DFT results

At the MACE-MPA-0 (machine-learned potential) level, HfPdCu [P4/mmm] shows a B_0 of 141 GPa.
According to r²SCAN+D3(BJ), a nanosheet of W2Mo3S4Se6 [#8] (2 layers) has an energy of cleavage of 0.5 J/m^2.
At the HSE level, UPb2TeO8(001) surface [#14] (4.0 Å film) shows a valence band maximum below the vacuum level of 6.8 eV.
At the HSE06+D3(BJ) level, NbMo4SSe9 [#8] shows a density of electronic states g(E) within roughly 0.4 eV on either side of the Fermi level of 0.273 states/eV per atom.
At the r²SCAN+SOC level, a neutral Rh vacancy defect in RhNiCu2Al4 [#38] (32-atom cell) shows a density of electronic states g(E) within roughly 0.4 eV on either side of the Fermi level of 0.282 states/eV per atom.
According to r²SCAN, TaMo6 [#148] has a density of electronic states g(E) within roughly 0.4 eV on either side of the Fermi level of 0.514 states/eV per atom.
According to GGA-PBEsol, a neutral Cl vacancy (1-fold site) in LiCl2 [P-1] (24-atom cell, Li-rich) has an energy of formation of -0.8 eV.
According to r²SCAN+SOC, BaSrZn4AlSn3 [#24] (remark: doubtful: it includes the strain energy of another functional's geometry) has a ΔE_f of -0.4 eV/atom.
According to r²SCAN, neutral antisite In on the Te sublattice (site 3 of 5) in a sheet of InSb5Se4Te5 (30-atom cell) has a geometric thickness (center to center of the outermost atoms) of 8.437 Å, an average displacement of first-nearest-neighbor atoms away from the defect site of -0.082 Å and a maximum host-atom displacement of 0.502 Å.
At the MACE-MPA-0 (machine-learned potential) level, In2ScAg3 [#123] (remark: doubtful: it relaxed to a cell whose proportions differ from the given one's by over 8%) shows a mean atomic volume of 21 Å^3/atom.
At the MS-PBEl level, IrB2(100) surface [#59] (7.8 Å film) shows a density of electronic states g(E) within roughly 0.2 eV on either side of the Fermi level of 0.212 states/eV per atom.
According to r²SCAN+SOC, the (100) surface of BaPdGe3 [I4mm] (9.1 Å film) has an E_surf of 0.7 J/m^2.